crystal; symmetry; theory; remark; result
intermetallic CaAu2GaAl; P4/nmm, #129; DFT-r2SCAN; -; DOS at the Fermi level (SOC included) 0.38 per eV per atom
intermetallic Ti2Rh3Ir3; Pm, #6; DFT-r2SCAN; -; "mean atoms-in-molecules (AIM) basin volume for Ti 8.6 Å^3; mean atoms-in-molecules (AIM) basin volume for Rh 15.0 Å^3; mean atoms-in-molecules (AIM) basin volume for Ir 17.1 Å^3"
Cm2CF2; P-3m1; DFT-r2SCAN; -; max. atomic-sphere spin moment m_s 6.50 μB
intermetallic AgInSn2; R3m, #160; DFT-r2SCAN; -; "width of the energy range where the principal components of Re ε differ in sign 0.00 eV; ⟨ε_2^inter⟩ (800–2500 nm) 54"
YbBi2O4Br; P4/mmm; DFT-r2SCAN; -; m_e* in the ab plane 23 mₑ
Cs2As2H5; Cc, #9; DFT-r2SCAN; -; calculated VBM–CBM gap 0.0 eV
intermetallic V4MoFe; P4/mmm, #123; DFT-r2SCAN; -; "absorptive part of the interband relative permittivity at 0.5 eV 104; absorptive part of the interband relative permittivity at 0.75 eV 66; absorptive part of the interband relative permittivity at 1 eV 58; absorptive part of the interband relative permittivity at 1.25 eV 45; absorptive part of the interband relative permittivity at 1.5 eV 38; absorptive part of the interband relative permittivity at 2 eV 29"
MgP2; P21/c; r2SCAN shifted to the HSE06 gap; -; "long-wavelength index of refraction 2.60; ε_∞ 6.75; refractive index at 589 nm 2.74; Δn(λ → ∞) 0.109; Δn(589 nm) 0.106; threshold energy for direct absorption of 1 per micrometer 1.60 eV"
GaAsSeS3; P1, #1; r2SCAN+rVV10; -; "density of states effective mass for electrons 0.70 mₑ; effective conduction band density of states (300 K) 1.5e+19 cm^-3; energy of the next conduction band above the lowest one 1.59 eV; effective mass of a hole (m*_h) 1.1 mₑ; density-of-states mass m_d* for holes 1.2 mₑ; effective density of states in the valence band at room temperature 3.2e+19 cm^-3"
Ba5In4Sb6; Pmmn; r2SCAN+rVV10; -; "band center ε_5s − E_VBM of occupied Sb states -8.87 eV; number of 5p electrons per antimony atom in filled states 4.3; band center ε_5p − E_VBM of occupied Sb states -1.85 eV"
Ba3LaBiS6; R-3c; r2SCAN+rVV10; -; "pressure derivative of the band gap -37.3 meV/GPa; calculated slope of E_g versus the natural logarithm of volume 1.82 eV; calculated rate of change of the minimum vertical gap with the natural logarithm of volume 1.82 eV; hydrostatic bulk modulus 48.7 GPa"
zirconium aluminum antimonide (Zr5Al2Sb); I4/mcm, #140; DFT-r2SCAN; -; "number of 5p electrons per antimony atom in filled states 3.6; occupied Sb 5p band centre relative to E_F -3.49 eV"
intermetallic Sr2Sn2Bi; P4/mbm, #127; r2SCAN+rVV10; -; "CIE L* 80; CIELAB a* -1; b* (CIELAB color) 7; C*_ab 7"
intermetallic Co3Pt12Zn; P4/mmm, #123; DFT-r2SCAN; -; "mean Bader effective charge Q_B of Co 0.79 e; mean Bader effective charge Q_B of Pt -0.26 e; mean Bader effective charge Q_B of Zn 0.80 e"
LaPd2SbAs; P4/nmm, #129; DFT-r2SCAN; -; "absorption cross section per particle volume (C_abs/V) for a small sphere immersed in water, 400 to 700 nm 18 μm²/μm³; absorption cross section per particle volume (C_abs/V) for a small sphere immersed in water, 700 to 1350 nm 8.1 μm²/μm³"
mercury beryllium sulfide (HgBeS2); P-4m2, #115; DFT-r2SCAN; -; energy spacing of the two uppermost valence bands 0.00 eV
intermetallic Mn4Fe3Al; Immm, #71; DFT-r2SCAN; -; "d_NN(Fe–Fe) 2.46 Å; minimum Mn–Al interatomic distance 2.55 Å; d_NN(Mn–Mn) 2.55 Å"
dysprosium vanadium oxide (Dy2VO5); P21/c, #14; DFT-HSE06; 4f moments left out; magnitude of the largest V magnetic moment within atomic spheres 0.71 μB
europium neptunium nitride (EuNpN3); Imma, #74; DFT-r2SCAN; -; "minimum Np–N interatomic distance 2.12 Å; minimum Eu–N interatomic distance 2.44 Å"
Na4CoO4; P-1; DFT-HSE06; -; calculated minimum vertical gap between the valence and conduction bands 3.26 eV
ordered CdGe0.5Si0.5As2; I-4, #82; r2SCAN+rVV10; -; "mean atoms-in-molecules (AIM) basin volume for Cd 22.6 Å^3; mean atoms-in-molecules (AIM) basin volume for Ge 19.2 Å^3; mean atoms-in-molecules (AIM) basin volume for Si 13.5 Å^3; mean atoms-in-molecules (AIM) basin volume for As 29.1 Å^3"
La5Ge3N9; Aea2, #41; DFT-r2SCAN; -; "number of 4p electrons per germanium atom in filled states 1.2; band center ε_4p − E_VBM of occupied Ge states -3.85 eV; number of 2p electrons per nitrogen atom in filled states 4.1; band center ε_2p − E_VBM of occupied N states -1.96 eV"
intermetallic Y2NiIr3Ga4; P-4m2, #115; DFT-r2SCAN; -; "minimum Ir–Ga interatomic distance 2.43 Å; minimum Ni–Ga interatomic distance 2.43 Å; minimum Y–Ir interatomic distance 3.13 Å"
lanthanum manganese iron carbide (LaMnFeC2); I-4m2, #119; DFT-r2SCAN; -; "absorption cross section per particle volume (C_abs/V) for a small sphere immersed in water, 400 to 700 nm 18 μm²/μm³; absorption cross section per particle volume (C_abs/V) for a small sphere immersed in water, 700 to 1350 nm 5.7 μm²/μm³"